Calculated properties

[HISS+SOC] GaSBr [Pmn2_1]: computed band gap = 3.88 eV
[hybrid DFT (HSE06)] ordered In0.4Ga0.2Al0.4Sb [I-4m2], (100) surface plane, 6.7 Å film: electron affinity = 4.46 eV
[r²SCAN+D3(BJ)] Pt2SSe3 [Pm]: energy of formation = -0.46 eV/atom
[SCAN+rVV10] double perovskite NaLa2RuO6, Ca substitutional on Na, 1 in 4 (remark: not the ground state): net spin moment of the cell = 11 μB, largest spin moment on one atom = 1.947 μB